Calculated properties

Ga3BAsSb2P (Pm) | HSE06 | formation energy: -0.11 eV/atom